Simulation summary

Mg2MnNCl3 (P3m1) by r2SCAN meta-GGA -> maximum atomic magnetic moment μ$_{max}$ 3.54 μ_B, net magnetization 0.00 T, unsigned degree of spin polarisation at E$_{F}$ 0.0 %, energy of the lowest non-ferromagnetic order relative to the ferromagnetic state -494.4 meV per magnetic atom
Ag$_{2}$HgSnSe$_{4}$ (Pmn2$_{1}$) by r²SCAN+rVV10 -> G 11 GPa, E 30 GPa
LiMg$_{2}$InSe$_{4}$ (Pmn2$_{1}$) by HSE06 hybrid DFT -> calculated energy gap 3.1 eV
Tl$_{5}$Te$_{3}$ (I4/mcm) by DFT (PBE) -> volumetric mass density 8.66 g/cm^3, decomposition energy ΔE$_{d}$ (compound minus competing phases) 7 meV per atom, cohesive energy 2.44 eV/atom, total density of states (TDOS) at E$_{F}$ 0.355 per eV per atom; vs experimental value: density 9.29 g/cm³ (Cr5B3 type, X-ray density, X-ray diffraction)
KCaBi (Pnma) by r²SCAN+rVV10 -> net spin moment 0.0 μB/atom
CaGdAg$_{2}$Ge$_{2}$ (P3m1) by DFT (PBE) -> average volume per atom 22 Å³/atom
NaAuS (Fddd) by r²SCAN+rVV10 -> K$_{0}$ 42 GPa
CoIrBe2 (Fm-3m) by r2SCAN meta-GGA -> maximum atomic magnetic moment μ$_{max}$ 1.37 μ_B, net magnetization 0.00 T, unsigned degree of spin polarisation at E$_{F}$ 0.0 %, energy of the lowest non-ferromagnetic order relative to the ferromagnetic state -39 meV per magnetic atom
SiPH6I (R3m) by r²SCAN+D4 -> average volume per atom 18 Å³/atom
ZnAl2Se4 (I-4) by DFT (PBE) -> volumetric mass density 4.16 g/cm^3, decomposition energy ΔE$_{d}$ (compound minus competing phases) -15 meV per atom, cohesive energy 3.47 eV/atom; vs experimental value: density 4.37 g/cm³ (direct experimental density, not x-ray)
silver(I,III) oxide (P4$_{2}$/mmc) by anisotropic Eliashberg theory in PBEsol -> superconducting critical temperature T$_{c}$ (anisotropic Migdal–Eliashberg) 6.6 K
MgMn$_{3}$Fe$_{8}$O$_{16}$ (R3m) by r²SCAN+U -> maximum atomic magnetic moment μ$_{max}$ 3.97 μ_B, net magnetization 0.57 T, energy of the lowest non-ferromagnetic order relative to the ferromagnetic state -186 meV per magnetic atom
Mn2CrSbO6 (R3) by r2SCAN meta-GGA -> net spin moment 0.0 μB/atom
rubidium hydroxide (Cmc2$_{1}$) by r²SCAN+rVV10 -> average volume per atom 15 Å³/atom
SrFeH$_{8}$ (P4$_{2}$/nmc) by DFT (PBE) -> net spin moment 0.0 μB/atom
cubic double perovskite Sr$_{2}$CoSbO$_{6}$, spin-unpolarized by DFT (PBE) -> volumetric mass density 6.12 g/cm^3, cohesive energy 4.84 eV/atom, total density of states (TDOS) at E$_{F}$ 0.61 per eV per atom
Ca₂UF₇ (Immm, orthorhombic) by r2SCAN meta-GGA (remark: the magnetic order is undecided) -> maximum atomic magnetic moment μ$_{max}$ 2.54 μ_B, net magnetization 0.26 T, energy of the lowest non-ferromagnetic order relative to the ferromagnetic state 0.0 meV per magnetic atom
ReB2 (R-3m) by r2SCAN meta-GGA -> net spin moment 0.0 μB/atom
MgV4O5 (C2/m) by r²SCAN+U -> average volume per atom 10 Å³/atom
Cs2LiBS3 (Pc) by DFT (PBE) -> average volume per atom 38 Å³/atom
lithium tetracyanoborate (P-43m) by G0W0 from r²SCAN -> lowest direct r2SCAN+G0W0 bandgap 10.92 eV, direct QP gap minus fundamental QP gap (G_0W_0 from r2SCAN) 0.13 eV
chromium germanium telluride (R-3) by r²SCAN+rVV10 -> volumetric mass density 5.95 g/cm^3, cohesive energy 3.37 eV/atom; vs experimental value: density 6.091 g/cm³ (trigonal, 293 K, calculated from X-ray cell)
TiFeCo2 (Pm-3m) by r2SCAN meta-GGA -> net spin moment 1.4 μB/atom
Al$_{7}$O$_{3}$N$_{5}$ (R3m) by HSE06 hybrid DFT -> calculated minimum direct band gap 3.67 eV